{"formula": "orthorhombic InCo2Y2", "sg": "Cmmm", "xc": "r²SCAN", "remark": "metallic, and in good metals electrons carry most of the heat", "Pugh ratio (K/G)": 1.84, "longitudinal wave speed c_L [km/s]": 4.48, "transverse elastic wave velocity v_t [km/s]": 2.51, "mean sound velocity v_m [km/s]": 2.80, "Debye temperature θ_D [K]": 302, "minimum lattice contribution to the thermal conductivity [W m-1 K-1]": 0.69}
{"formula": "orthorhombic CuLaBaTeSeS", "sg": "Pnma", "xc": "r2SCAN+rVV10", "average QTAIM charge of Ba [e]": 1.40, "average QTAIM charge of La [e]": 1.81, "average QTAIM charge of Cu [e]": 0.33, "average QTAIM charge of Te [e]": -1.09, "average QTAIM charge of Se [e]": -1.22, "average QTAIM charge of S [e]": -1.23}
{"formula": "orthorhombic Zn9Ag2Mg3", "sg": "Immm", "xc": "r²SCAN", "imaginary part of the interband dielectric function at 0.5 eV": 133, "imaginary part of the interband dielectric function at 0.75 eV": 89, "imaginary part of the interband dielectric function at 1 eV": 56, "imaginary part of the interband dielectric function at 1.25 eV": 36, "imaginary part of the interband dielectric function at 1.5 eV": 28, "imaginary part of the interband dielectric function at 2 eV": 21}
{"formula": "orthorhombic AgCu10La", "sg": "Pmmm", "xc": "r²SCAN", "V_zz at the La nucleus [×10²¹ V/m²]": 7.05, "η of the EFG at La": 0.07, "magnitude of e²qQ/h at the La site [MHz]": 35.1, "highest nuclear quadrupole resonance frequency of lanthanum [MHz]": 7.52, "V_zz at the Ag nucleus [×10²¹ V/m²]": 5.34, "η of the EFG at Ag": 0.14}
{"formula": "cubic CoMnCrGe", "sg": "F-43m", "xc": "r²SCAN", "on-site magnetic moment m_Cr [Bohr magnetons]": -2.65, "on-site magnetic moment m_Mn [Bohr magnetons]": 3.47, "on-site magnetic moment m_Co [Bohr magnetons]": 1.36, "on-site magnetic moment m_Ge [Bohr magnetons]": 0.06}
{"formula": "monoclinic Mg3Eu2H10", "sg": "C2/m", "xc": "r²SCAN", "average QTAIM charge of Eu [e]": 1.47, "average QTAIM charge of Mg [e]": 1.66, "average QTAIM charge of H [e]": -0.79}
{"formula": "VNiAl", "sg": "Cmcm", "xc": "r²SCAN", "V_zz at the V nucleus [×10²¹ V/m²]": -2.97, "η of the EFG at V": 0.37, "magnitude of e²qQ/h at the V site [MHz]": 3.74, "highest nuclear quadrupole resonance frequency of vanadium [MHz]": 0.790, "V_zz at the Ni nucleus [×10²¹ V/m²]": 2.08, "η of the EFG at Ni": 0.53}
{"formula": "rhombohedral Sn4AuRh2", "sg": "R-3m", "xc": "r²SCAN", "remark": "metallic, and in good metals electrons carry most of the heat", "Pugh ratio (K/G)": 2.94, "longitudinal wave speed c_L [km/s]": 4.06, "transverse elastic wave velocity v_t [km/s]": 1.97, "mean sound velocity v_m [km/s]": 2.21, "Debye temperature θ_D [K]": 239, "minimum lattice contribution to the thermal conductivity [W m-1 K-1]": 0.59}
{"formula": "monoclinic NiCo", "sg": "C2/m", "xc": "r²SCAN", "d ln μ/d ln V of the magnetic moment μ": 0.52, "incompressibility K [GPa]": 219}
{"formula": "LiBaSF", "sg": "P4/nmm", "xc": "r²SCAN", "barium 5p occupation number per atom": 5.9, "centroid of the occupied Ba 5p PDOS (E_VBM = 0) [eV]": -11.42, "sulfur 3p occupation number per atom": 5.4, "centroid of the occupied S 3p PDOS (E_VBM = 0) [eV]": -0.93, "fluorine 2p occupation number per atom": 5.8, "centroid of the occupied F 2p PDOS (E_VBM = 0) [eV]": -3.96}
{"formula": "Rb4In2S5", "sg": "P-1", "xc": "r2SCAN+rVV10", "volume [Å3/atom]": 31.1}
{"formula": "monoclinic C3H18ClLaNO13P3", "sg": "Cc", "xc": "r2SCAN+rVV10", "average QTAIM charge of Cl [e]": -0.73}